| Crystal | Symmetry | Case | Functional | Remark | Direct multiphonon capture cross-section at 300 K (hole capture at charge +1) [cm²] |
|---|---|---|---|---|---|
| 4H-SiC | P63mc | vanadium (V, which isn't a vacancy) on Si's site next to a vacancy of C, on the hexagonal site of C and the quasi-cubic site of Si, net spin 1 μB at charge +2 and 2 μB at charge +1, in a metastable form at charge +1 | DD-r²SCAN + one-dimensional multiphonon theory with HSE06 coupling | such values missed their lab check badly, and real capture can be far faster | 8.5e-18 |